formula & symmetry & case & method & result \\
\hline
scandium iridium oxide (Sc$_{2}$IrO$_{6}$) & P4$_{2}$/mnm, no. 136 & at 600 K & DFT (r2SCAN) & phonon thermal conductivity in the a direction inside one 100 nm grain 4.6 W/(m K); intragranular κ$_{lat}$ along the b axis (grain size 100 nm) 4.6 W/(m K); c-axis κ$_{ph}$ within one 100 nm crystallite 4.3 W/(m K) \\
α-Cs$_{3}$Sb$_{2}$Cl$_{9}$ & P$\bar{3}$m1, no. 164 & - & r²SCAN+rVV10 & frequency-pressure slope of the highest phonon mode 7.2 cm-1/GPa; −d ln ω$_{max}$/d ln V 0.38; minimum of −∂ln ω$_{i}$/∂ln V over modes with ω$_{i}$ ≥ 50 cm-1 0.24; bulk modulus 16 GPa \\